Calculated properties

- La2Ga4Al3 (space group Cmce, #64): DFT (r2SCAN) nearest neighbours (Ga–Al) 2.58 Å, nearest neighbours (La–Ga) 3.19 Å
- TlBa3US6 (space group R-3c, #167): r2SCAN+rVV10 nearest neighbours (U–S) 2.63 Å, nearest neighbours (Tl–S) 3.17 Å, nearest neighbours (Ba–S) 3.24 Å
- HfVO4 (space group C2/m, #12): r2SCAN+U nearest neighbours (V–O) 1.67 Å, nearest neighbours (Hf–O) 2.01 Å
- Hf2TaSn (space group P4/mmm, #123): DFT (r2SCAN) nearest neighbours (Hf–Ta) 2.97 Å, nearest neighbours (Hf–Sn) 3.03 Å
- La4FeGa3O12 (space group P-1): r2SCAN+U nearest neighbours (Ga–O) 1.97 Å, nearest neighbours (Fe–O) 2.01 Å, nearest neighbours (La–O) 2.41 Å
- C35H33NO4S (space group P1): r2SCAN+rVV10 nearest neighbours (C–H) 1.08 Å, nearest neighbours (C–O) 1.22 Å, nearest neighbours (C–C) 1.34 Å, nearest neighbours (O–S) 1.44 Å, nearest neighbours (C–N) 1.46 Å
- Ca2Cu3P4 (space group Ibam): DFT (r2SCAN) nearest neighbours (P–P) 2.24 Å, nearest neighbours (Cu–P) 2.35 Å, nearest neighbours (Ca–P) 2.97 Å
- KSmSeS (space group R3m, #160): r2SCAN+rVV10 nearest neighbours (Sm–S) 2.83 Å, nearest neighbours (Sm–Se) 2.92 Å, nearest neighbours (K–S) 3.21 Å